According to r2SCAN, Sr2Pd3O8 [C2/m] has an elastic constant (C11) of 166 GPa, an elastic constant (C12) of 77.0 GPa, an elastic constant (C13) of 90.9 GPa, an elastic constant (C22) of 193 GPa, an elastic constant (C23) of 102 GPa and an elastic constant (C33) of 197 GPa.
At the r2SCAN level, barium hydroxide bromide [Pnma] shows a field gradient Vzz (Ba) of 11.4 ×10²¹ V/m², a field gradient's asymmetry (Ba) of 0.63, a quadrupole coupling size (Ba) of 64.9 MHz, a highest NQR line (Ba) of 34.5 MHz, a field gradient Vzz (O) of 13.6 ×10²¹ V/m² and a field gradient's asymmetry (O) of 0.06.
At the r2SCAN level, AgScP2O7 [C2] shows an electrons per atom (filled shells, Ag 4d) of 9.9, a band centre from the valence band top (filled shells, Ag 4d) of -1.43 eV, an electrons per atom (filled shells, Sc 3d) of 1.1, a band centre from the valence band top (filled shells, Sc 3d) of -5.03 eV, an electrons per atom (filled shells, P 3p) of 1.1 and a band centre from the valence band top (filled shells, P 3p) of -6.78 eV.
According to r2SCAN, Rh6In5Al [Cmmm] has a states at the Fermi level per eV per atom of its element (Rh 4d) of 0.76, a states at the Fermi level per eV per atom of its element (In 5s) of 0.018, a states at the Fermi level per eV per atom of its element (In 5p) of 0.25 and a states at the Fermi level per eV per atom of its element (Al 3p) of 0.22.
According to HSE06, C20H25NO5 [P1] has a theoretical least direct gap of 4.87 eV and a theoretical band gap with spin-orbit coupling of 4.84 eV.
According to r2SCAN, ScMnGe [P4/nmm] has a shear modulus of 62.7 GPa, a Young's modulus of 152 GPa, a Poisson ratio of 0.21, a density of 5.47 g/cm³, a hydrostatic bulk modulus of 88.4 GPa and a universal anisotropy index of 0.36.
At the r2SCAN shifted to the HSE06 gap level, Cs3IrF7 [P4/mbm] shows a refractive index at 589 nm (across c) of 1.58 and a refractive index at 589 nm (along c) of 1.59.
According to r2SCAN, Mg2TiCo5B2 [P4/mbm] has a mean Bader charge (Mg) of 1.62 e, a mean Bader charge (Ti) of 1.28 e, a mean Bader charge (Co) of -0.70 e and a mean Bader charge (B) of -0.51 e.